Simulation summary

| crystal | case | method | remark | thermodynamic charge-state transition energy (+1/0) measured from the valence band top of amorphous InGaZnO4 [eV] | thermodynamic charge-state transition energy (0/-1) measured from the valence band top of amorphous InGaZnO4 [eV] |
|---|---|---|---|---|---|
| N_O near the a-SiO2/a-InGaZnO4 interface | d_int = 1.3 Å (in a-SiO2, from interface #1) | HISS | one site in one model; the same calculation in HSE06 missed its lab check | 1.35 | 2.47 |